Q: What does rev-vdW-DF2 give for rhenium cluster (n = 4) on a bare monoclinic-phase HfO2(-111) substrate (unreacted adsorbed state) (remark: the same calculation in r2SCAN+rVV10 missed its lab check; rests on an intact structure that is metastable against reacting with the surface)?
A: The ΔE(upright or heaped − flat-lying) is 0.37 eV.

Task: estimate the PBEsol ΔSCF on r2SCAN geometries result for an Au atom occupying a Zr lattice site (AuZr) in monoclinic zirconia (charge +1, atom: Au with 6 O at 1.97 to 2.10 Å, part of the defect) (remark: such values missed their lab check, which had only other elements; the frozen core may make Au's shifts too large; less sure, as charge may have moved towards the hole).
Answer: Au 4f binding energy minus that of gold substituting for zirconium in charge state -3 4.40 eV

Q: What does HSE06 hybrid DFT give for Au on Sb's site in orthorhombic Sb2Se3 in Pnma (on the 4c site with 6 Se neighbours at a mean 2.95 Å) (remark: a charge may not be stable)?
A: The zero-phonon line for electron capture in charge state -1 is 0.74 eV.

Task: estimate the HSE06 + transition-state theory with a kT/h prefactor result for threefold-coordinated Si atom bonded to two Si and one O, close to the HfO2/Si(001) interface (0.4 Å into the Si from interface 1, the upper (001) face of Si against HfO2, total charge +1, reaction: Si-H → bare Si + H in a nearby bond) (remark: one path at one site in one model; this method missed its lab check).
Answer: zero-point-corrected log10 of the reverse reaction rate in s⁻¹ at 125 °C 2.2 and zero-point-corrected log10 of the reverse reaction rate in s⁻¹ at 400 °C 6.8

Task: estimate the optB86b-vdW on r2SCAN geometries result for Sb on Al's site in Ru2Al3 in I4/mmm (the lowest of the inequivalent sites, rich limits set by the pure elements or spontaneous vacancies, ignoring other compounds) (remark: not checked against measurements).
Answer: heat of solution of bulk antimony at the Ru-rich limit 0.16 eV and heat of solution of bulk antimony at the Al-rich limit 1.28 eV

Q: What does transition-state theory on rev-vdW-DF2//r2SCAN+rVV10 give for the etch step CF3I(g) → CF3 (on 1 O) + I (on 2 Zn) (CF3I breaking its C-I bond) on pristine wurtzite ZnO(10-10) (periodic slab with a lateral area of 1.34 nm²) (remark: not checked against measurements)?
A: The log10 of the reaction rate per free site in s⁻¹ from the gas phase at 1 Torr and 250 °C is -6.1, the log10 of the reaction rate per free site in s⁻¹ from the gas phase at 1 Torr and 600 °C is -3.0, the log10 of the forward rate constant (s⁻¹) at 25 °C, starting from the adsorbed reactant is -13.5, the log10 of the forward rate constant (s⁻¹) at 250 °C, starting from the adsorbed reactant is -2.3 and the log10 of the forward rate constant (s⁻¹) at 600 °C, starting from the adsorbed reactant is 3.7.

Task: estimate the r2SCAN+rVV10 result for GaEt3 adsorbed on fluorinated bixbyite Y2O3(111), with 3.1 bridging F per nm² (non-dissociative adsorption, θ = 0.52 nm⁻²).
Answer: surface deformation energy 0.23 eV, adsorbate distortion energy 0.60 eV, interaction term of the adsorption energy, with adsorbate and surface in their deformed geometries -2.81 eV and non-local dispersion part of the adsorption energy -0.60 eV

Q: What does PBEsol ΔSCF on r2SCAN+rVV10 geometries give for an F atom (in F4Mo; bonded to Mo; F-Mo 1.85 Å; one of 2 alike) of reacted MoF6 (split into F4MoO (with O from the slab, on O and Ti) and 2 × F (on Ti)) on clean rutile TiO2(110) surface (surface concentration Γ = 0.87 nm⁻²) (remark: its lab check passed, but had no case like this; other products may be lower)?
A: The E_B(F 1s) (adsorbate-free surface E_vac = 0, calibrated to one experimental line) is 690.09 eV.

Q: What does LAK on r2SCAN geometries give for an O atom (bonded to 2 In and 2 Zn; to 1 In and 2 Zn without the defect; 3.90 Å from the defect) at an O vacancy holding two H (charge +2; as one H on metal and a hydroxyl; the missing O was bonded to 1 In and 3 Zn; nearest metals In at 1.9 Å, Zn at 2.2 Å, Zn at 2.2 Å, Zn at 2.3 Å and In at 3.3 Å) in non-crystalline In-Zn oxide of metal composition In:Zn = 1:3 (remark: such values missed their lab check; a learned potential made the glass)?
A: The electric quadrupole coupling constant C_Q of the O-17 nucleus is -1.81 MHz.

Q: What does r2SCAN on r2SCAN+rVV10 geometries give for a C atom (bonded to H, 2 C and Hf; one of 5 alike) of intact adsorbed HfCp(NMe2)3 on bare Al(111) (coverage 0.91 per nm²)?
A: The Q_Bader of C (ground state) is -0.21 e and the highest minus lowest initial-state C 1s core-level shift (CLS) among like atoms is 0.23 eV.

Task: estimate the optB88-vdW on rev-vdW-DF2 geometries result for an ordered monolayer of the phosphonic acid C18H39O3P (R-PO(OH)2 → RPO3H* + ½ H2, R = octadecyl) on clean tetragonal W2N(001) with the β-Mo2N structure (surface density 3.64 molecules per nm², 2 in each cell) (remark: this kind of calculation missed its lab check; such changes were mostly too negative; noisy by about 0.05 eV).
Answer: coating-induced work function change -1.92 eV

Task: estimate the DFT (PBEsol) result for BaTiO3 (perovskite, 8 f.u. cell, 1 Ca in place of Ba, 1 Zr in place of Ti) (1 SQS cell, stress = 0) (remark: not checked against measurements).
Answer: energy with respect to 0.875 BaTiO3 + 0.125 CaZrO3 in their perovskite phases 54.2 meV per formula unit

Q: What does rev-vdW-DF2//r2SCAN+rVV10 give for the reaction O-H* + VOCl3 → O-VCl3(OH)* (addition across a double bond) on α-cristobalite SiO2(101) with 4.9 single Si-OH groups per nm² (1.63 nm² slab cell) (remark: not checked against measurements)?
A: The adsorption energy before reaction, E(adsorbed) − E(separated) is -0.37 eV and the energy change on going from the separated reactants to the product is -0.04 eV.

Task: estimate the r2SCAN meta-GGA result for an Ir atom occupying a Ge lattice site (IrGe) in hexagonal germanium dioxide (remark: this charge state isn't settled).
Answer: d_NN(Ir–O) at q = -3 1.90 angstrom and off-center distance of the Ir dopant, charge state -3 0.68 angstrom

Task: estimate the r2SCAN meta-GGA result for a Zn atom (bonded to 4 O; 3.94 Å from the defect) at an O vacancy (charge +2; the missing O was bonded to 4 Zn; nearest metals Zn at 2.2 Å, Zn at 2.5 Å, Zn at 2.6 Å, Ga at 3.3 Å and Ga at 3.6 Å) in amorphous mixed oxide of indium, gallium and zinc in the atomic proportions 1:1:2 (remark: such values missed their lab check; a learned potential made the glass; the sign means little, as η is near 1).
Answer: C_Q (e²qQ/h) of ⁶⁷Zn 21.0 MHz and EFG tensor asymmetry 0.92

Task: estimate the optB88-vdW//rev-vdW-DF2 result for Ru(CO)4 adsorbed on Al-terminated RuAl(100) precovered with 13.0 H per nm² (1.07 nm² cell) (remark: the same calculation in rev-vdW-DF2 missed its lab check on clean surfaces; the layer rearranges into a higher form than its reference, and a lower one may exist; it may split as it lands).
Answer: adsorption energy E_ads (negative = bound) -2.90 eV and adsorption energy difference from the bare surface (positive if weaker) 0.21 eV

Task: estimate the r2SCAN meta-GGA result for an O atom (neighbours Ga at 1.83 Å (which has 4 O), Ga at 1.89 Å (4 O), Ga at 1.98 Å (5 O); 2.41 Å from the defect) at interstitial H (charge -1; as H on metal; nearest metals Ga at 1.6 Å, Ga at 1.8 Å, Ga at 3.3 Å, Ga at 3.3 Å and Ga at 3.4 Å) in Ga2O3 with an amorphous structure (remark: such values missed their lab check; a learned potential made the glass; usually not the lowest form at this charge).
Answer: electric quadrupole coupling constant C_Q of the O-17 nucleus 4.91 MHz and EFG tensor asymmetry 0.56

Q: What does HSE06 hybrid DFT give for a Hf–Zr defect pair (HfAl–ZrAl) in sapphire (alumina) (charge -1, spin 1/2, about C1 symmetry, nucleus: O with 3 Al at 1.83 to 2.12 Å and 1 Hf at 2.12 Å, 3.29 Å from the atom with the most spin)?
A: The l = 1 component of the spin population in the atom's PAW sphere is 0.013 electrons.

Q: What does rev-vdW-DF2 give for the decomposition of adsorbed Ru(acac)3 to adsorbed Ru(acac)2 and adsorbed acetylacetonate on the ruthenium (0001) surface precovered with 15.7 zinc atoms per square nanometer (1.59 nm² cell, acac: acetylacetonate) (remark: this method missed its lab check on clean surfaces' barriers; DFT didn't follow the whole path)?
A: The transition-state energy relative to the adsorbed reactant is 0.71 eV and the E_a,app (from the gas-phase reactant) is 0.14 eV.

Q: What does RPBE on rescaled r2SCAN geometries give for P at an interstitial site (P_i) in cubic Ni3Si (trinickel silicide) in Pm-3m (preferred site, P chemical potential from P2(g)) (remark: not checked against measurements; the small cell strains the interstitial, raising its energy)?
A: The solution energy E_sol excluding zero-point energy is 1.78 eV and the dissolution energy with r2SCAN zero-point correction is 1.84 eV.

Q: What does optB88-vdW//rev-vdW-DF2 give for atomic H adsorbed on Al/Sc-terminated Al3Sc(111) precovered with 2.5 acac per nm² (2.03 nm² cell, acac: acetylacetonate) (remark: the same calculation in rev-vdW-DF2 missed its lab check on clean surfaces)?
A: The formation energy w.r.t. H2 gas is -0.31 eV.

Q: What does RPBE on rescaled r2SCAN geometries give for a freestanding 1.24 nm (010) film of orthorhombic TiSi2 (titanium disilicide) in Fddd (18-atomic-layer slab, a shortest and c longest, Si termination on both sides, each cut 0.72 Å above the next Ti plane, ordered O overlayer adsorbed on the top side at a coverage of 4.9 atoms nm⁻², T = 300 K, I ∥ [10-1]) (remark: not checked against measurements)?
A: The Sharvin conductance per unit width with E_F shifted by -0.2 eV is 6.83 G₀/nm, the Sharvin conductance per unit width with E_F shifted by -0.1 eV is 7.21 G₀/nm, the Sharvin conductance per unit width with E_F shifted by +0.1 eV is 6.03 G₀/nm and the Sharvin conductance per unit width with E_F shifted by +0.2 eV is 5.54 G₀/nm.

Q: What does CCSD(T)//ωB97X-D3(BJ) give for Ta(NH2)2Cl3 + NH3 → Ta(NH2)3Cl2 + HCl (gas-phase protonolysis) (remark: the same calculation in ωB97M-V missed its lab check on activation energies; the saddle lies below the separated products; its basis overbinds saddles with such heavy atoms, so the barrier is probably too low)?
A: The enthalpic barrier at 298 K from infinitely separated reactants along the singlet reaction path is 37.4 kJ/mol.

Q: What does r2SCAN+rVV10 give for W at the coincidence interface of Mo(110) with two sheets of graphene (substituting on the most open Mo site, one solute atom per 1.12 nm², matched at 16:22 surface cells, rotated by 6.2°, graphene strained by -0.1% and -2.6%) (remark: not checked against measurements; an idealized interface, with no sites tried inside the graphene)?
A: The impurity segregation energy with respect to the substitutional position in bulk Mo (negative = attractive) is 0.28 eV.

Q: What does TASK on r2SCAN+rVV10 geometries give for an MFM capacitor at V = 0 (film: Pca21 HfO2 (111), both electrodes: Ru (0001)) (6 cation planes thick, hcp Ru strained to fit the film, abrupt single-domain model, polarization counted from cubic fluorite, with 1/2 O removed for each outermost cation at its top interface, polarized toward the top interface) (remark: not checked against measurements)?
A: The top-interface CBO shift from the stoichiometric-interface value is -0.53 eV.

Q: What does optB88-vdW//rev-vdW-DF2 give for AlI3* → AlI2* + I* on NiAl(110) (Al/Ni-terminated) with 3.0 nm⁻² of preadsorbed N,N'-dimethylacetamidinate (1.64 nm² cell, Me-amd: N,N'-dimethylacetamidinate) (remark: the same calculation in rev-vdW-DF2 missed its lab check on clean surfaces' barriers; a pose with a barely broken bond is lower; an adsorbed state may be short-lived; it may split as it lands; no saddle, as the path falls straight to the products)?
A: The maximum energy along the proposed reaction path, relative to the adsorbed reactant is 0.40 eV.

Task: estimate the r2SCAN meta-GGA result for crystalline SiGe (F-43m) containing 6.25 O_Si impurities per hundred Si sites (1.5×10²¹ cm⁻³) (ordered alloy, periodic array of neutral dopants, at the undoped r2SCAN lattice, site symmetry mm2, no spin-orbit coupling) (remark: not checked against measurements; the host is distorted throughout the cell; another form is close in energy, and other methods may prefer it; its carriers are neither clearly free nor bound).
Answer: E_v(doped) − E_v(undoped) for the lowest sublevel of the split edge -0.366 eV, spectral weight carried by the lowest component of the split valence band maximum 15 %, energy shift upon doping of the second-lowest component of the split valence band maximum -0.303 eV, second-lowest-sublevel spectral weight of the split valence band edge E_v 27 %, ΔE_VB of the third-lowest split valence band edge level on doping 0.009 eV and spectral weight of level 3 (third-lowest in energy) of the split valence band edge 27 %

Q: What does r2SCAN meta-GGA give for Al_Si near the SiO2/Al0.25Ga0.75N polar-face interfaces (1.3 Å into the amorphous SiO2 from interface 2, the N face, (000-1), of Al0.25Ga0.75N against SiO2, at a site bonded to 1 N + 3 O, Fermi level at the VBM of Al0.25Ga0.75N, against fcc Al and Si) (remark: one site in one model; not checked against measurements)?
A: The ΔE_f, charge state 0 is 1.29 eV and the ΔE_f, charge state -1 is 1.65 eV.

Task: estimate the r2SCAN ΔSCF on HSE06 geometries result for a Si atom (bonded to 4 O at 1.57 to 1.77 Å; 2.8 Å from the defect's centre; 4.6 Å into the amorphous SiO2 from the interface) at an O vacancy (charge +2; 3.2 Å into the amorphous SiO2 from the interface) in a stack of a-SiO2-coated a-InGaZnO4 (remark: atoms' shifts narrowly missed their lab check; one small model of the interface; includes a wider rearrangement of the stack; atoms move off their sites; the frozen core made Si's shifts 12% too large in test molecules; not converged with the cell's size).
Answer: ΔE_B(Si 2p) referenced to the average line position inside the a-SiO2 layer without the defect 1.93 eV

Q: What does optB88-vdW//rev-vdW-DF2 give for the reaction SiH3N(CH3)2* → N(CH3)2* + SiH3* on Co/Si-terminated CoSi(100) precovered with 1.9 (EtCp) per nm² (1.56 nm² cell) (remark: the same calculation in rev-vdW-DF2 missed its lab check on clean surfaces' barriers; only an estimate, as no saddle converged)?
A: The E_a,app (from the gas-phase reactant) is -0.63 eV.

Q: What does r2SCAN+rVV10 give for the etch step *In + *OH + HF(g) + H2O(g) → *In-F + H2O(g) + H2O(g) (HF turning OH into H2O, with H2O as the proton's relay) on bixbyite-phase In2O3(111) after hydroxylation, with 3.4 μ-OH per nm² (periodic slab with a lateral area of 1.78 nm²) (remark: not checked against measurements)?
A: The co-adsorption energy of the two reactant molecules (negative if bound) is -1.79 eV, the ΣE(isolated products) − ΣE(isolated reactants) is -0.41 eV and the energy of the adsorbed products relative to the separated reactants is -2.39 eV.

Task: estimate the HSE06 on r2SCAN geometries result for an O atom (bonded to 4 In; 3.57 Å from the defect) at an O vacancy (charge 0; the missing O was bonded to 4 In; nearest metals In at 1.8 Å, In at 1.9 Å, In at 2.3 Å, In at 2.8 Å and Zn at 3.8 Å) in amorphous mixed oxide of indium, gallium and zinc in the atomic proportions 3:1:1 (remark: such values missed their lab check; a learned potential made the glass; the structure isn't a minimum in HSE06; includes a lasting rearrangement of the glass).
Answer: electric quadrupole coupling constant C_Q of the O-17 nucleus 2.46 MHz